{"formula": "rhombohedral SiSb2Te4", "sg": "R3m", "case": "ordered R3m structure with 10% unlike-atom pairs", "xc": "r²SCAN+rVV10", "ρ_calc [g/cm^3]": 6.247, "average nearest-neighbour interatomic distance [Å]": 2.965, "cell parameter a [Å]": 4.224, "unit cell dimension c [Å]": 80.73}
{"formula": "triclinic C6H14N4O4Se2", "sg": "P-1", "xc": "r²SCAN+D3(BJ)", "ρ_calc [g/cm^3]": 1.911, "average nearest-neighbour interatomic distance [Å]": 1.158, "cell parameter a [Å]": 6.010, "b [Å]": 7.457, "unit cell dimension c [Å]": 8.504, "average first-shell bond length around the Se site [Å]": 1.867}
{"formula": "tetragonal La3AuN3", "sg": "P4/mmm", "xc": "DFT (r2SCAN)", "ρ_calc [g/cm^3]": 8.423, "average nearest-neighbour interatomic distance [Å]": 2.342, "cell parameter a [Å]": 3.767, "unit cell dimension c [Å]": 9.109, "mean distance d_avg of the 2 nearest atoms from the Au site [Å]": 2.093}
{"formula": "cubic Cs2CrBr6", "sg": "Fm-3m", "case": "uniaxial strain ε = +3% along [110]", "xc": "DFT (r2SCAN)", "ρ_calc [g/cm^3]": 4.255, "average nearest-neighbour interatomic distance [Å]": 2.785, "d_min(Cr–first shell) [Å]": 2.493, "maximum distance from Cr to its first-shell neighbors [Å]": 2.506, "average strain perpendicular to the loading direction [%]": -1.005}
{"formula": "orthorhombic Pd6AlPb", "sg": "Amm2", "xc": "DFT (r2SCAN)", "ρ_calc [g/cm^3]": 11.52, "average nearest-neighbour interatomic distance [Å]": 2.727, "cell parameter a [Å]": 7.858, "b [Å]": 5.652, "unit cell dimension c [Å]": 16.99, "mean distance d_avg of the 12 nearest atoms from the Pb site [Å]": 2.862}
{"formula": "monoclinic BaSrRu2Rh4In8", "sg": "P2/m", "xc": "DFT (r2SCAN)", "ρ_calc [g/cm^3]": 8.281, "average nearest-neighbour interatomic distance [Å]": 2.826, "cell parameter a [Å]": 7.796, "b [Å]": 4.498, "unit cell dimension c [Å]": 10.38, "lattice angle β of the conventional cell [°]": 104.4}
{"formula": "Fe2Mn", "sg": "Cmcm", "xc": "DFT (PBEsol)", "ρ_calc [g/cm^3]": 9.217, "average nearest-neighbour interatomic distance [Å]": 2.413, "cell parameter a [Å]": 3.421, "b [Å]": 10.25, "unit cell dimension c [Å]": 3.424, "mean distance d_avg of the 12 nearest atoms from the Mn site [Å]": 2.420}
{"formula": "monoclinic SrLaAsSe", "sg": "P2/m", "xc": "hybrid DFT (HSE06)", "ρ_calc [g/cm^3]": 5.217, "average nearest-neighbour interatomic distance [Å]": 3.070}
{"formula": "monoclinic HgSnSTe", "sg": "P21/m", "xc": "DFT (PBEsol)", "ρ_calc [g/cm^3]": 7.645, "average nearest-neighbour interatomic distance [Å]": 2.767, "cell parameter a [Å]": 6.871, "b [Å]": 4.134, "unit cell dimension c [Å]": 7.893, "lattice angle β of the conventional cell [°]": 111.9}
{"formula": "trigonal YLuIn2O6", "sg": "P-3m1", "xc": "hybrid DFT (HSE06)", "ρ_calc [g/cm^3]": 7.005, "average nearest-neighbour interatomic distance [Å]": 2.142, "cell parameter a [Å]": 3.610, "unit cell dimension c [Å]": 12.38, "mean distance d_avg of the 5 nearest atoms from the In site [Å]": 2.098}
{"formula": "hexagonal CaRh3Si2", "sg": "P6/mmm", "xc": "DFT (r2SCAN)", "ρ_calc [g/cm^3]": 6.975, "average nearest-neighbour interatomic distance [Å]": 2.542, "cell parameter a [Å]": 5.580, "unit cell dimension c [Å]": 3.575, "mean distance d_avg of the 6 nearest atoms from the Si site [Å]": 2.406}
{"formula": "orthorhombic Sc3Ti3Rh4In6", "sg": "Amm2", "xc": "DFT (r2SCAN)", "ρ_calc [g/cm^3]": 7.673, "average nearest-neighbour interatomic distance [Å]": 2.771, "cell parameter a [Å]": 6.320, "b [Å]": 12.78, "unit cell dimension c [Å]": 7.391, "mean distance d_avg of the 12 nearest atoms from the Ti site [Å]": 2.970}